| formula | symmetry | case | functional | remark | result |
|---|---|---|---|---|---|
| gaseous Co(MeCp)(CO)2 | - | name: dicarbonyl(methylcyclopentadienyl)cobalt | ωB97X-D3(BJ) | - | zero-point energy 3.554 eV |
| Rh5Zr3 | #63 | structure optimized with r2SCAN, axes chosen so that a > c > b | HSE | - | ballistic conductance per area (across the (001) plane) 0.258 ×10¹⁵ S/m²; ballistic conductance per area (across the (100) plane) 0.289 ×10¹⁵ S/m²; ballistic conductance per area (across the (010) plane) 0.275 ×10¹⁵ S/m²; ballistic conductance per area (across the (110) plane) 0.280 ×10¹⁵ S/m²; ballistic conductance per area (across the (101) plane) 0.288 ×10¹⁵ S/m²; ballistic conductance per area (across the (011) plane) 0.272 ×10¹⁵ S/m² |
| gas-phase dissociation InMe(Me-amd)⁺ → In(Me-amd) + CH3⁺ | - | Me-amd: N,N'-dimethylacetamidinato | ωB97M-V//ωB97X-D3(BJ) | not checked against measurements | dissociation energy at 0 K 5.30 eV |
| amorphous In-Ga-Zn-O (In:Ga:Zn = 4:1:1) | - | O atom (bonded to 2 In and 1 Ga at 1.83 to 2.21 Å), quenched structure 1, no defects | HSE06 on r2SCAN geometries | such values missed their lab check; a learned potential made the glass | quadrupole coupling C_Q of ¹⁷O 5.11 MHz |
| K adatom on a free-standing 1T-SnS2 monolayer with a nearest-neighbour S divacancy across the layer, one vacancy in the top and one in the bottom face | - | adsorbed state, relaxed | r2SCAN+rVV10 | - | Bader charge of K 0.89 e; Hirshfeld moment of K 0.01 μB; net spin moment 1 μB; shortest K-S distance 3.15 Å |
| H-transfer step from adsorbed CHCHC(CHC)CHCH to the Ni(111) surface, CHCHC(CHC)CHCH* → CHCHC(CHC)CHC* + H* | - | - | harmonic transition-state theory on rev-vdW-DF2 | this method missed its lab check on barriers | log10 of the forward rate constant in s⁻¹ (200 °C) 8.0; log10 of the forward rate constant in s⁻¹ (300 °C) 9.0; log10 of the forward rate constant in s⁻¹ (400 °C) 9.6; log10 of the backward rate constant in s⁻¹ (300 °C, per site at unit coverages) 8.0 |
| gas-phase reaction Mo(NtBu)2(NH2)2 → Mo(NtBu)2(NH2) + NH2 | - | - | PBE0-D3(BJ) | not checked against measurements | bond dissociation enthalpy at 298 K 348.4 kJ/mol; reaction entropy at 298 K and 1 bar 170 J/(mol K) |
| amorphous In-Ga-Zn-O (In:Ga:Zn = 1:1:4) | - | O atom (bonded to 1 In and 3 Zn at 1.95 to 2.12 Å), quenched structure 4, no defects | r2SCAN with semicore states | such values missed their lab check; a learned potential made the glass | quadrupole coupling C_Q of ¹⁷O 1.25 MHz |